Computed values

Fe2RhSi (iron rhodium silicide) (space group P4mm) by r2SCAN meta-GGA → interband imaginary permittivity ε″ at 3 eV 16, interband imaginary permittivity ε″ at 5 eV 7.7
CeNi9Si4 (cerium nickel silicide) (space group I4/mcm) by r2SCAN meta-GGA → interband imaginary permittivity ε″ at 0.5 eV 121, interband imaginary permittivity ε″ at 0.75 eV 64, interband imaginary permittivity ε″ at 1 eV 37, interband imaginary permittivity ε″ at 1.25 eV 23, interband imaginary permittivity ε″ at 1.5 eV 18, interband imaginary permittivity ε″ at 2 eV 15
intermetallic Sc3FePd2 (space group P4/mmm) by r2SCAN meta-GGA → interband imaginary permittivity ε″ at 0.5 eV 29, interband imaginary permittivity ε″ at 0.75 eV 28, interband imaginary permittivity ε″ at 1 eV 29, interband imaginary permittivity ε″ at 1.25 eV 24, interband imaginary permittivity ε″ at 1.5 eV 16, interband imaginary permittivity ε″ at 2 eV 10
intermetallic Zr2IrAl8 (space group P4/mmm) by r2SCAN meta-GGA → interband imaginary permittivity ε″ at 3 eV 15, interband imaginary permittivity ε″ at 5 eV 13
Ca2InN (calcium indium nitride) (space group Cmcm) by r2SCAN meta-GGA → interband imaginary permittivity ε″ at 3 eV 11, interband imaginary permittivity ε″ at 5 eV 3.9
La2Al2Se (lanthanum aluminum selenide) (space group R-3m) by r2SCAN+rVV10 → interband imaginary permittivity ε″ at 3 eV 7.7, interband imaginary permittivity ε″ at 5 eV 9.5
intermetallic Mn2VAl (space group Fm-3m) by r2SCAN meta-GGA → interband imaginary permittivity ε″ at 0.5 eV 19, interband imaginary permittivity ε″ at 0.75 eV 16, interband imaginary permittivity ε″ at 1 eV 15, interband imaginary permittivity ε″ at 1.25 eV 21, interband imaginary permittivity ε″ at 1.5 eV 25, interband imaginary permittivity ε″ at 2 eV 15
Sc2HfSi2 (space group P4/mbm) by r2SCAN meta-GGA → interband imaginary permittivity ε″ at 0.5 eV 54, interband imaginary permittivity ε″ at 0.75 eV 43, interband imaginary permittivity ε″ at 1 eV 26, interband imaginary permittivity ε″ at 1.25 eV 19, interband imaginary permittivity ε″ at 1.5 eV 12, interband imaginary permittivity ε″ at 2 eV 16
intermetallic LaPtAu (space group Imm2) by r2SCAN meta-GGA → interband imaginary permittivity ε″ at 3 eV 16, interband imaginary permittivity ε″ at 5 eV 8.1
intermetallic Au7Zn (space group Fm-3m) by r2SCAN meta-GGA → interband imaginary permittivity ε″ at 3 eV 9.0, interband imaginary permittivity ε″ at 5 eV 4.5
intermetallic CaAg3Zn (space group I4mm) by r2SCAN meta-GGA → interband imaginary permittivity ε″ at 0.5 eV 97, interband imaginary permittivity ε″ at 0.75 eV 44, interband imaginary permittivity ε″ at 1 eV 28, interband imaginary permittivity ε″ at 1.25 eV 20, interband imaginary permittivity ε″ at 1.5 eV 13, interband imaginary permittivity ε″ at 2 eV 8.1
CaNiSn (space group C2/m) by r2SCAN meta-GGA → interband imaginary permittivity ε″ at 3 eV 9.7, interband imaginary permittivity ε″ at 5 eV 6.0
intermetallic Y4NiAl12 (space group Im-3m) by r2SCAN meta-GGA → interband imaginary permittivity ε″ at 0.5 eV 73, interband imaginary permittivity ε″ at 0.75 eV 66, interband imaginary permittivity ε″ at 1 eV 39, interband imaginary permittivity ε″ at 1.25 eV 29, interband imaginary permittivity ε″ at 1.5 eV 27, interband imaginary permittivity ε″ at 2 eV 25
intermetallic Y6Rh2Ga (space group Immm) by r2SCAN meta-GGA → interband imaginary permittivity ε″ at 0.5 eV 55, interband imaginary permittivity ε″ at 0.75 eV 42, interband imaginary permittivity ε″ at 1 eV 36, interband imaginary permittivity ε″ at 1.25 eV 30, interband imaginary permittivity ε″ at 1.5 eV 27, interband imaginary permittivity ε″ at 2 eV 19
intermetallic CrMn (space group Pm-3m) by r2SCAN meta-GGA → interband imaginary permittivity ε″ at 3 eV 16, interband imaginary permittivity ε″ at 5 eV 11
intermetallic La3CoIn (space group Pm-3m) by r2SCAN meta-GGA → interband imaginary permittivity ε″ at 3 eV 12, interband imaginary permittivity ε″ at 5 eV 7.5
intermetallic Y2ScIr4Ga3 (space group P-4m2) by r2SCAN meta-GGA → interband imaginary permittivity ε″ at 3 eV 15, interband imaginary permittivity ε″ at 5 eV 8.4
intermetallic Hf2MoZn (space group P4/mmm) by r2SCAN meta-GGA → interband imaginary permittivity ε″ at 0.5 eV 75, interband imaginary permittivity ε″ at 0.75 eV 34, interband imaginary permittivity ε″ at 1 eV 20, interband imaginary permittivity ε″ at 1.25 eV 17, interband imaginary permittivity ε″ at 1.5 eV 14, interband imaginary permittivity ε″ at 2 eV 15
Eu2Ge (europium germanide) (space group Pnma) by r2SCAN meta-GGA → interband imaginary permittivity ε″ at 0.5 eV 35, interband imaginary permittivity ε″ at 0.75 eV 22, interband imaginary permittivity ε″ at 1 eV 13, interband imaginary permittivity ε″ at 1.25 eV 8.6, interband imaginary permittivity ε″ at 1.5 eV 10, interband imaginary permittivity ε″ at 2 eV 15
intermetallic Mg3In (space group Pmmm) by r2SCAN meta-GGA → interband imaginary permittivity ε″ at 0.5 eV 97, interband imaginary permittivity ε″ at 0.75 eV 68, interband imaginary permittivity ε″ at 1 eV 54, interband imaginary permittivity ε″ at 1.25 eV 42, interband imaginary permittivity ε″ at 1.5 eV 27, interband imaginary permittivity ε″ at 2 eV 17
intermetallic Y2PdCu2 (space group C2/m) by r2SCAN meta-GGA → interband imaginary permittivity ε″ at 0.5 eV 72, interband imaginary permittivity ε″ at 0.75 eV 50, interband imaginary permittivity ε″ at 1 eV 40, interband imaginary permittivity ε″ at 1.25 eV 28, interband imaginary permittivity ε″ at 1.5 eV 22, interband imaginary permittivity ε″ at 2 eV 13
intermetallic Sr2Cu2Ag (space group Immm) by r2SCAN meta-GGA → interband imaginary permittivity ε″ at 3 eV 4.8, interband imaginary permittivity ε″ at 5 eV 2.9
intermetallic Y3NbPd12 (space group P4/mmm) by r2SCAN meta-GGA → interband imaginary permittivity ε″ at 0.5 eV 18, interband imaginary permittivity ε″ at 0.75 eV 14, interband imaginary permittivity ε″ at 1 eV 16, interband imaginary permittivity ε″ at 1.25 eV 17, interband imaginary permittivity ε″ at 1.5 eV 24, interband imaginary permittivity ε″ at 2 eV 26
intermetallic TiFe4Ga3 (space group Pmmm) by r2SCAN meta-GGA → interband imaginary permittivity ε″ at 3 eV 14, interband imaginary permittivity ε″ at 5 eV 9.4